ωB97X-D3(BJ) gives the ligand exchange Mo(N(CH3)2)4(g) + SiH2I2(g) → Mo(N(CH3)2)3I(g) + SiH2IN(CH3)2(g) a Mo–N bond distance (reacting bond, first reactant) of 1.93 Å, a Mayer bond order of the first reactant's reacting molybdenum–nitrogen bond of 0.96, a Hirshfeld stockholder charge of the first reactant's molybdenum atom of 0.64 e, a length of the reacting Si–I bond in the second reactant of 2.41 Å, a Si-I Mayer BO (reacting bond, reactant 2) of 1.18 and a Hirshfeld partial charge on the Si atom of the second reactant of 0.24 e.

ωB97X-D3(BJ) gives the gas-phase ligand exchange MoO2I2 + (CH3)3CNH2 → MoO2((CH3)3CNH)I + HI an interatomic distance R(Mo-N) of the newly created bond in the first product of 1.90 Å, a Mayer bond order between the newly bonded Mo and N atoms in the first product of 1.09, a Hirshfeld charge q(Mo) in the first product of 0.82 e, a r(H–I) for the bond formed in the second product of 1.61 Å and a Mayer bond index for the H-I bond formed in the second product of 0.99.